DFT results

At the ωB97X-D3(BJ) level, gaseous Ir(PMe3) (name: (trimethylphosphine)iridium) shows an iridium–phosphorus distance of 2.115 angstrom.